First-principles data

baddeleyite-type HfO$_{2}$, defect pair of a C-for-O substitution and the Li interstitial, charge 0, spin 1/2, on the O site with 4 Hf at a mean 2.20 Å, about C1 symmetry, nucleus: O with 4 Hf at 2.12 to 2.28 Å, 2.72 Å from the atom with the most spin
functional: DD-PBE0 on HSE06 geometries
isotropic ¹⁷O hyperfine coupling a: -12.2 MHz
axial ¹⁷O hyperfine coupling b (A∥ = a + 2b): -3.95 MHz
quadrupole coupling eQVzz/h of ¹⁷O: 0.71 MHz
net spin on the atom (in its Voronoi cell): 0.025 electrons